Simulation summary

With r2SCAN+rVV10, we obtain for 1L-In2Se3-tet/1L-zirconium nitride iodide an interlayer adhesion energy of 13.2 meV Å⁻², an interlayer distance d of 3.66 Å and a dipole-induced potential step at the interface of 0.0638 eV.
With r2SCAN+rVV10, we obtain for YOBr on MoO3 an interlayer adhesion energy of 7.88 meV Å⁻², an interlayer distance d of 3.05 Å and a dipole-induced potential step at the interface of 0.0612 eV.
With r2SCAN+rVV10, we obtain for 1L-bismuth oxybromide/1L-zirconium diselenide an interlayer adhesion energy of 11.9 meV Å⁻², an interlayer distance d of 3.45 Å and a dipole-induced potential step at the interface of -0.0689 eV.
With r2SCAN+rVV10, we obtain for 1L-MoSTe/1L-PtSSe an interlayer adhesion energy of 16.1 meV Å⁻², an interlayer distance d of 3.71 Å and a dipole-induced potential step at the interface of -0.139 eV.